r2SCAN on r2SCAN+rVV10 geometries predicts that one CH4 molecule in a-SiBCN (8 at.% H, Si$_{28}$B$_{24}$N$_{54}$C$_8$H$_{10}$ supercell) (at the bottleneck of a single glass model, ring made of 4 Si, 3 B and 7 N, centered 1.54 Å from the nearest atom of the undeformed glass, closest gas–glass pair H–B at 1.56 Å) (remark: not checked against measurements; the glass is a bond-switching model; for the intact gas, which may also react with the glass; counted from a lower form of the glass) has a diffusion barrier (highest point on the lowest-barrier path through the glass, relative to the lowest-energy site) of 4.98 eV.